{"formula": "α-Al2O3", "sg": "R-3c", "case": "S on O's site", "xc": "r2SCAN with HSE06 band edges", "remark": "further charges may be stable", "no-phonon line energy for electron trapping by the defect in charge state +1 [eV]": 6.09, "Franck–Condon shift for electron capture at charge +1 [eV]": 1.13, "average vibrational quantum for electron capture by a centre of charge +1 [meV]": 81, "lower bound to the Huang-Rhys S factor for electron capture at a centre in charge state +1": 14.1, "classical nonradiative multiphonon (NMP) barrier for electron capture in charge state +1 [eV]": 5.42, "PL peak position for radiative electron capture by the +1 charge state [eV]": 4.96}
{"formula": "zinc-blende InP", "sg": "F-43m", "case": "cadmium at the indium position adjacent to a phosphorus vacancy defect (Cd_In–Vac_P)", "xc": "HSE06", "E_bind for Fermi energy at the valence band edge (positive if bound) [eV]": 1.26, "E_bind for Fermi energy at mid-gap (positive if bound) [eV]": 0.79, "E_bind for Fermi energy at the conduction band edge (positive if bound) [eV]": 0.25, "E_bind for neutral defects (positive if bound) [eV]": 2.00}